Simulation summary

When a (102)-oriented surface of CaY2O4 (space group Pnma, orthorhombic) is calculated with r2SCAN meta-GGA, the surface energy is 1.24 J/m².
When Hf4Nb4TlGe8Sb4Te4 (space group Cmmm, orthorhombic) is calculated with r2SCAN+rVV10, the magnetic moment is 0.00 μB per atom.
When ReIr4 (space group I4/m) is calculated with r2SCAN meta-GGA, the volume is 14.3 Å³ per atom.
When Nb2Be17 (space group P63/mmc) is calculated with r2SCAN meta-GGA, the formation energy is -0.21 eV per atom.
We ran r2SCAN meta-GGA on SrPa2O6 (space group I4/mmm, tetragonal) and found that its volume is 13.7 Å³ per atom.
We ran r2SCAN meta-GGA on a (130)-oriented surface of Ti2O3 (space group Immm, orthorhombic) and found that its surface energy is 0.95 J/m².
When SrPr2Sc2O7 (space group Cmc21) is calculated with r2SCAN+rVV10, the electron effective mass is 0.92 electron masses.
When GdZn6Sn5Sb2As9S (space group P1, triclinic) is calculated with r2SCANh, the volume is 26.4 Å³ per atom.
When PdAg2Se (space group Cmcm, orthorhombic) is calculated with r2SCAN meta-GGA, the magnetic moment is 0.00 μB per atom.
When SrGa12O19 (space group P6_3mc, hexagonal) is calculated with r2SCAN meta-GGA, the formation energy is -2.17 eV per atom.
We ran r2SCAN meta-GGA on Mn4BSb2 (space group I4/mcm, tetragonal) and found that its largest atomic moment is 3.13 μB, its magnetisation is 1.35 T, its size of the spin polarisation at Fermi level is 50 % and its lead of parallel spins over the best other order is 19 meV per magnetic atom.
When Ag2HgCl4 (space group Fd-3m, cubic) is calculated with r2SCAN+rVV10, the volume is 24.7 Å³ per atom.